Calculated properties

compound	symmetry	system	theory	remark	result
interstitial hydrogen in amorphous indium tin oxide (In:Sn = 9:1)	-	site average	HISS	a learned potential made the glass; leaves out levels buried in the valence band, so may be too shallow	position of the filled H Kohn–Sham state relative to the CBM at charge -1 -2.24 eV
zinc-blende SiGe	F-43m	C on Si's site next to a vacancy of Si, an ordered alloy, charge +1, Cs symmetry, local vibrational mode: the 2nd highest of 3	r²SCAN	the cell may be too small; may depend on the cell's size and k-points	¹²C→¹³C isotope shift of the harmonic frequency for the defect's C atom -19.1 cm-1